Calculated properties

* lithium barium arsenide LiBaAs (P-6m2): r2SCAN+rVV10 mean on site force constant (Li) 49 N/m, mean on site force constant (Ba) 60 N/m, mean on site force constant (As) 68 N/m
* ScBa2HO3 (I4mm): r²SCAN mean on site force constant (Ba) 104 N/m, mean on site force constant (Sc) 275 N/m, mean on site force constant (O) 131 N/m, mean on site force constant (H) 33 N/m
* magnesium vanadium oxide Mg4VO5 (I4/m): r2SCAN+U mean on site force constant (Mg) 182 N/m, mean on site force constant (V) 284 N/m, mean on site force constant (O) 197 N/m
* copper molybdenum selenide Cu2MoSe4 (P-42m): r2SCAN+rVV10 mean on site force constant (Cu) 103 N/m, mean on site force constant (Mo) 406 N/m, mean on site force constant (Se) 150 N/m
* RbLiLa2Se4 (Cmcm): r2SCAN+rVV10 mean on site force constant (Rb) 27 N/m, mean on site force constant (Li) 50 N/m, mean on site force constant (La) 117 N/m, mean on site force constant (Se) 78 N/m
* Y2AlVO6 (P21/c): r2SCAN+U mean on site force constant (Y) 225 N/m, mean on site force constant (Al) 299 N/m, mean on site force constant (V) 354 N/m, mean on site force constant (O) 207 N/m
* barium holmium manganese oxide Ba5Ho8Mn4O21 (I4/m): r2SCAN+U mean on site force constant (Ba) 97 N/m, mean on site force constant (Ho) 245 N/m, mean on site force constant (Mn) 199 N/m, mean on site force constant (O) 142 N/m
* yttrium molybdenum nitride YMoN3 (Ama2): r²SCAN mean on site force constant (Y) 154 N/m, mean on site force constant (Mo) 609 N/m, mean on site force constant (N) 252 N/m
* potassium gold antimonide K3Au3Sb2 (R-3m): r2SCAN+rVV10 mean on site force constant (K) 27 N/m, mean on site force constant (Au) 75 N/m, mean on site force constant (Sb) 115 N/m
* tricadmium silicate (P4/nmm): r²SCAN mean on site force constant (Cd) 132 N/m, mean on site force constant (Si) 712 N/m, mean on site force constant (O) 239 N/m
* strontium chromium niobium oxide Sr2CrNbO6 (C2/m): r2SCAN+U mean on site force constant (Sr) 99 N/m, mean on site force constant (Cr) 361 N/m, mean on site force constant (Nb) 495 N/m, mean on site force constant (O) 199 N/m
* AlCaGeF (P4/nmm): r²SCAN mean on site force constant (Ca) 79 N/m, mean on site force constant (Al) 128 N/m, mean on site force constant (Ge) 122 N/m, mean on site force constant (F) 75 N/m
* ordered In0.5Ga0.5N (I-42d): r²SCAN mean on site force constant (In) 248 N/m, mean on site force constant (Ga) 276 N/m, mean on site force constant (N) 262 N/m
* Cu2Ge2AsP3 (C2): r²SCAN mean on site force constant (Cu) 124 N/m, mean on site force constant (Ge) 176 N/m, mean on site force constant (As) 152 N/m, mean on site force constant (P) 169 N/m
* Ruddlesden-Popper Fe2Sr3O7: r2SCAN+U mean on site force constant (Sr) 115 N/m, mean on site force constant (Fe) 310 N/m, mean on site force constant (O) 123 N/m
* bromine monochloride (Cmcm): r2SCAN+rVV10 mean on site force constant (Br) 69 N/m, mean on site force constant (Cl) 76 N/m
* EuRu2Si2 (I4/mmm): r²SCAN mean on site force constant (Eu) 86 N/m, mean on site force constant (Ru) 257 N/m, mean on site force constant (Si) 195 N/m
* strontium calcium copper oxide SrCaCuO3 (C2/m): r²SCAN mean on site force constant (Sr) 139 N/m, mean on site force constant (Ca) 122 N/m, mean on site force constant (Cu) 245 N/m, mean on site force constant (O) 140 N/m
* SiP2O7 (P21/c): r²SCAN mean on site force constant (Si) 459 N/m, mean on site force constant (P) 1052 N/m, mean on site force constant (O) 429 N/m
* tolbachite (copper(II) chloride) (C2/m): r2SCAN+rVV10 mean on site force constant (Cu) 130 N/m, mean on site force constant (Cl) 90 N/m
* intermetallic Ti6Ni7Al16 (Fm-3m): r²SCAN mean on site force constant (Ti) 134 N/m, mean on site force constant (Ni) 152 N/m, mean on site force constant (Al) 163 N/m
* MgAl(HPO4)(PO4)·2H2O (P2_1): r²SCAN mean on site force constant (Mg) 171 N/m, mean on site force constant (Al) 465 N/m, mean on site force constant (H) 264 N/m, mean on site force constant (P) 1066 N/m, mean on site force constant (O) 436 N/m
* Tl4SiS4 (Cc): r2SCAN+rVV10 mean on site force constant (Tl) 33 N/m, mean on site force constant (Si) 288 N/m, mean on site force constant (S) 112 N/m
* zinc gallium telluride (I-42m): r2SCAN+rVV10 mean on site force constant (Zn) 87 N/m, mean on site force constant (Ga) 123 N/m, mean on site force constant (Te) 112 N/m
* rubidium gold oxide RbAuO (I4/mmm): r²SCAN mean on site force constant (Rb) 39 N/m, mean on site force constant (Au) 203 N/m, mean on site force constant (O) 180 N/m
* bismuth tin selenide Bi4SnSe7 (P-3m1): r2SCAN+rVV10 mean on site force constant (Bi) 85 N/m, mean on site force constant (Sn) 51 N/m, mean on site force constant (Se) 71 N/m
* La6Mg22Al (Fm-3m): r²SCAN mean on site force constant (La) 50 N/m, mean on site force constant (Mg) 54 N/m, mean on site force constant (Al) 44 N/m
* BaC2O2N2 (R-3c): r²SCAN mean on site force constant (Ba) 92 N/m, mean on site force constant (C) 839 N/m, mean on site force constant (O) 375 N/m, mean on site force constant (N) 581 N/m
* silver aluminum selenide (P4_2/m): r2SCAN+rVV10 mean on site force constant (Ag) 72 N/m, mean on site force constant (Al) 168 N/m, mean on site force constant (Se) 133 N/m
* FeMgSiO4 (Pnma): r2SCAN+U mean on site force constant (Mg) 176 N/m, mean on site force constant (Fe) 153 N/m, mean on site force constant (Si) 734 N/m, mean on site force constant (O) 285 N/m
* Bi2Se2S (R3m): r2SCAN+rVV10 mean on site force constant (Bi) 90 N/m, mean on site force constant (Se) 76 N/m, mean on site force constant (S) 74 N/m
* copper cadmium gallium selenide CuCd2GaSe4 (I-42m): r2SCAN+rVV10 mean on site force constant (Cu) 56 N/m, mean on site force constant (Cd) 95 N/m, mean on site force constant (Ga) 145 N/m, mean on site force constant (Se) 133 N/m